Calculated properties

Task: estimate the one-shot HSE06 on r2SCAN+rVV10 orbitals and geometries result for a Pca2_1 Hf0.5Zr0.5O2 (101) slab in vacuum (8 cation layers) (polar axis c, Hf and Zr in alternate planes, with 1 × (O²⁻ added on the positive face and O²⁻ taken off on the negative face) per 37 Å² cell) (remark: not checked against measurements; it may have no barrier to the lower form; only metastable; the k-mesh can miss a band edge).
Answer: bulk-based EA of the positively polarized surface 2.56 eV and depth of the bulk conduction band minimum below the vacuum level of the negative polar face 0.13 eV